DFT results

[ωB97X-D3(BJ)] gaseous HfOBr⁺, singlet, cation of: bromooxohafnium: Hirshfeld charge on Hf = 1.37 e, Hirshfeld charge on O = -0.37 e, Hirshfeld charge on Br = 0.00 e
[ωB97X-D3(BJ)] gaseous HfF4(NMe3)⁻, doublet, anion of: tetrafluoro(trimethylamine)hafnium (remark: the ion is at best metastable): Hirshfeld charge on Hf = 0.32 e, Hirshfeld charge on each F atom = -0.34 e, Hirshfeld charge on the trimethylamine ligand = 0.05 e, Hirshfeld spin population on the Hf atom = 0.92, per-atom F Hirshfeld spin population = 0.01, Hirshfeld spin population on the trimethylamine ligand = 0.05
[ωB97X-D3(BJ)] gaseous Hf(NEt2)4⁺, doublet, cation of: tetrakis(diethylamido)hafnium: Hirshfeld charge on Hf = 0.68 e, least positive Hirshfeld charge on one diethylamido ligand = -0.04 e, most positive Hirshfeld charge on one diethylamido ligand = 0.40 e, Hirshfeld spin population on the Hf atom = 0.01, lowest Hirshfeld spin population on one diethylamido ligand = 0.00, highest Hirshfeld spin population on one diethylamido ligand = 0.93
[ωB97X-D3(BJ)] gaseous Hf(NH2)2⁻, doublet, anion of: diamidohafnium (remark: more diffuse functions might bind the anion more): Hirshfeld charge on Hf = -0.32 e, Hirshfeld charge on each NH2 ligand = -0.34 e, Hirshfeld spin population on the Hf atom = 0.99, integrated Hirshfeld spin density on each amido ligand = 0.00